DFT results

HSE06-D3(BJ) on r2SCAN+rVV10 geometries run on antiparallel bilayer of CdI2-type ZnCl2 on H-MoTe2 in AbA BaC stacking, sites labeled bottom to top, uppercase for anions and lowercase for cations, strained to the same lattice parameter (remark: not checked against measurements) finished: electrostatic potential step (vacuum above minus below) = 120.4 mV
harmonic transition-state theory on optB88-vdW//rev-vdW-DF2 run on MoO(C6H6)* → MoO* + C6H6* on Mo(110) (remark: the same calculation in rev-vdW-DF2 missed its lab check on barriers; the saddle has no imaginary mode on a rigid slab) finished: log10 of the forward rate constant in s⁻¹ (200 °C) = 6.6, log10 of the forward rate constant in s⁻¹ (300 °C) = 7.7, log10 of the forward rate constant in s⁻¹ (400 °C) = 8.4, log10 of the backward rate constant in s⁻¹ (300 °C, per site at unit coverages) = 9.4
RPBE run on Sn on the Al site at the (101)[010] symmetric tilt grain boundary in θ-CuAl2, 0.92 nm² per solute atom (remark: not checked against measurements; a lower structure of the clean boundary exists) finished: segregation energy from a substitutional site in bulk CuAl2 (negative if bound) (most stable site) = -0.33 eV
r2SCAN-D4//ωB97X-D3(BJ) run on gas-phase dissociation GeH2(iBu) → GeH2 + iBu (remark: not checked against measurements) finished: bond dissociation energy at 0 K = 2.08 eV
HISS run on O vacancy in the interfacial region of orthorhombic Hf0.5Zr0.5O2(100) on amorphous SiO2, 1.8 Å into the orthorhombic Hf0.5Zr0.5O2 from interface 1, total charge 0, reaction: the O vacancy + H2 → 2 H on its cations (remark: one path at one site in one model; an end point may not be fully relaxed; not checked against measurements) finished: energy of the initial state relative to the neutral site alone and H2 in the gas = 0.09 eV
PBE0-D3(BJ)//ωB97X-D3(BJ) run on gaseous ReF4, name: rhenium tetrafluoride (remark: the doublet is spin-contaminated, so the true gap may differ much) finished: electronic energy of the doublet relative to the quartet = 0.34 eV
CCSD(T)//PBE0-D3(BJ) run on gas-phase reaction ZnClBr → ZnBr + Cl finished: bond dissociation enthalpy at 298 K = 429.7 kJ/mol
r²SCAN run on ordinary C–C bond in the vicinity of the interface of SiO2 with the polar surfaces of 4H-SiC (model 4), 1.1 Å into the 4H-SiC from interface 1, the Si face, (0001), of 4H-SiC against SiO2, at a site bonded to 1 C + 3 Si, Fermi level at the VBM of 4H-SiC (remark: one site in one model; the defect moves or rebonds away from this site; not checked against measurements) finished: formation energy from the neutral site as built (charge +2) = 0.62 eV, formation energy from the neutral site as built (charge +1) = 1.29 eV
r2SCAN ΔSCF run on amorphous InGaZnO4, O atom (of a hydroxyl; neighbours Ga at 1.89 Å (which has 5 O), In at 2.08 Å (5 O); H at 1.013 Å; 1.01 Å from the defect) at interstitial H (charge +1; as a hydroxyl; nearest metals Ga at 2.5 Å, In at 2.6 Å, In at 2.7 Å, In at 2.9 Å and Ga at 2.9 Å) (remark: a learned potential made the glass; includes a lasting rearrangement of the glass; without the cell's charged background, about 0.2 eV higher per unit of positive charge) finished: core-level O 1s binding-energy shift (relative to its element's mean in the defect-free film) = 0.98 eV
HSE06 (partly with r2SCAN force constants) + T-matrix and Boltzmann transport run on BN (space group F-43m, #216), Na(B) defect, defect charge +1, spin moment 3 μ_B, concentration 1·10²⁰ cm⁻³, neglecting scattering by free electrons and holes (remark: the same calculation in r2SCAN missed its lab check on dopants that give free carriers; leaves out scattering by the defect's spin or reorientation; from a small supercell, whose images affect the defect strongly) finished: mean phonon-defect scattering rate from the mass change alone (3 THz) = 0.021 ns⁻¹, mean phonon-defect scattering rate from the mass change alone (4 THz) = 0.070 ns⁻¹, mean phonon-defect scattering rate from the mass change alone (6 THz) = 0.42 ns⁻¹, mean phonon-defect scattering rate from the mass change alone (8 THz) = 1.7 ns⁻¹, mean phonon-defect scattering rate from the mass change alone (12 THz) = 21 ns⁻¹, mean phonon-defect scattering rate from the mass change alone (16 THz) = 61 ns⁻¹
HSE06-D3(BJ)//r2SCAN+rVV10 run on bixbyite-structure Y2O3(111) fluorinated to 3.1 F per nm², reaction Y* + 3 F* + 2 SiCl4(g) → Y vacancy + YFCl2(g) + 2 SiFCl3(g) at a top Y atom (originally bonded to 3 O and 3 F), cell area 1.94 nm² (remark: r2SCAN+rVV10 missed its lab check on which materials etch) finished: overall reaction energy per atom removed = 7.60 eV
ωB97M-V//ωB97X-D3(BJ) run on anion dissociation (TeF5⁻ → TeF4 + F⁻, gas phase) (remark: not checked against measurements) finished: dissociation energy at 0 K = 3.61 eV